Simulation summary

We ran HSE06+SOC on hole carriers in SrCa<sub>3</sub>Ti<sub>4</sub>O<sub>12</sub> (Pm) and found that its 300 K Seebeck coefficient when doped to 1e+18 carriers per cubic centimeter is 725 uV/K, its 300 K Seebeck coefficient when doped to 1e+19 carriers per cubic centimeter is 527 uV/K, its 300 K Seebeck coefficient when doped to 1e+20 carriers per cubic centimeter is 332 uV/K and its 300 K Seebeck coefficient when doped to 1e+21 carriers per cubic centimeter is 159 uV/K.

When electrons in La2CuS4 (P21/c) is calculated with r2SCAN+SOC, the 300 K Seebeck coefficient when doped to 1e+18 carriers per cubic centimeter is -680 uV/K, the 300 K Seebeck coefficient when doped to 1e+19 carriers per cubic centimeter is -482 uV/K, the 300 K Seebeck coefficient when doped to 1e+20 carriers per cubic centimeter is -287 uV/K and the 300 K Seebeck coefficient when doped to 1e+21 carriers per cubic centimeter is -104 uV/K.

We ran r2SCAN+SOC on holes in SrBr2·H2O (Pnma) and found that its 300 K Seebeck coefficient when doped to 1e+18 carriers per cubic centimeter is 550 uV/K, its 300 K Seebeck coefficient when doped to 1e+19 carriers per cubic centimeter is 353 uV/K, its 300 K Seebeck coefficient when doped to 1e+20 carriers per cubic centimeter is 172 uV/K and its 300 K Seebeck coefficient when doped to 1e+21 carriers per cubic centimeter is 57 uV/K.

When n-type carriers in YbMg<sub>2</sub>Bi<sub>2</sub> (P-3m1) is calculated with r2SCAN+SOC (remark: The undoped crystal's own electrons and holes change the coefficient by 10 μV/K or more up to 10²⁰ per cm³ at 300 K, up to 10²⁰ at 600 K and up to 10²¹ at 900 K, and the second set's often at heavier doping and lower temperature too. Those values hang on the overlap, and on giving electrons and holes the same relaxation time. r2SCAN can close a real gap), the 300 K Seebeck coefficient when doped to 1e+18 carriers per cubic centimeter is -65 uV/K, the 300 K Seebeck coefficient when doped to 1e+19 carriers per cubic centimeter is -64 uV/K, the 300 K Seebeck coefficient when doped to 1e+20 carriers per cubic centimeter is -62 uV/K and the 300 K Seebeck coefficient when doped to 1e+21 carriers per cubic centimeter is -34 uV/K.